First-principles data

r2SCAN+rVV10 gives Sb$_4$S$_3$Te$_3$ (C2/m, monoclinic) an E$_f$ of -0.18 eV per atom. SevenNet-l3i5 (machine-learned potential) gives AlAgCu$_2$ (P2/m, monoclinic) an E$_f$ of -0.05 eV per atom. PBE+U predicts that NiVF$_5$ (C2/c, monoclinic) has an E$_f$ of -2.79 eV per atom. DFT (PBE) predicts that AlIn2GaO6 (R3) has an E$_f$ of -1.92 eV per atom. DFT (PBE) gives AuHgPbP$_2$ (Cm, monoclinic) (remark: doubtful: it includes the strain energy of another functional's geometry) an E$_f$ of 0.01 eV per atom. r2SCAN meta-GGA gives ZrTiSn2S8 (C2/m) an E$_f$ of -1.01 eV per atom. DFT (PBE) predicts that IrNiSi$_2$ (Pmc2$_1$, orthorhombic) has an E$_f$ of -0.60 eV per atom. DFT-LDA predicts that rock-salt cadmium sulfide (remark: doubtful: it includes the strain energy of another functional's geometry) has an E$_f$ of -0.61 eV per atom. In the lab, CdS (hexagonal, P63mc) shows a formation enthalpy of -161.9 kJ/mol. DFT-LDA gives SbNbBi2Br2 (P-6m2) an E$_f$ of -0.22 eV per atom. r2SCAN+rVV10 gives KAlTe2 (Amm2) (remark: doubtful: it includes the strain energy of another functional's geometry) an E$_f$ of -0.59 eV per atom. MACE-MPA-0 (machine-learned potential) predicts that BSb$_3$As$_4$ (Amm2, orthorhombic) (remark: doubtful: it relaxed to a cell whose proportions differ from the given one's by over 8%) has an E$_f$ of 0.21 eV per atom. PET-OMAD-S (machine-learned potential) predicts that Ga$_2$Al$_2$SbAs$_3$ (P$\bar{4}$m2, tetragonal) has an E$_f$ of -0.27 eV per atom. optB86b-vdW gives Zr$_3$TiSi$_4$ (Pm, monoclinic) (remark: doubtful: it includes the strain energy of another functional's geometry) an E$_f$ of -0.89 eV per atom. vdW-DF-cx predicts that Al2S3 (Cc) (remark: doubtful: it includes the strain energy of another functional's geometry) has an E$_f$ of -1.19 eV per atom. When Al2S3 (P61) is measured, the formation enthalpy is -724 kJ/mol, or -1.501 eV/atom (single crystal, 298 K). r2SCAN meta-GGA predicts that CuZnPb$_2$O$_6$ (R3, rhombohedral) (remark: doubtful: it includes the strain energy of another functional's geometry) has an E$_f$ of -1.04 eV per atom. DFT (PBE) gives CuGaSn$_2$O$_6$ (R3, rhombohedral) an E$_f$ of -1.36 eV per atom.